We ran PBEsol on the point defect V_C× (next to 6 Nb) in Nb₅WC₂N₄ [P3m1] (simulation box of 48 atoms) and found that its density of states within about 0.4 eV of the Fermi level is 0.271 states/eV per atom.